DFT results

Compound  Functional  dTS(Ti-I), breaking bond [Å]  TS imaginary mode frequency with a frozen slab (absolute value) [1/cm]  net Bader charge on the adsorbate in the activated complex [e]  Change in forward activation energy on including zero-point energy [eV]
dissociation of adsorbed TiI2 into TiI* and I* on Si-terminated C54 TiSi2(111)  rev-vdW-DF2  3.60  39  0.32  0.00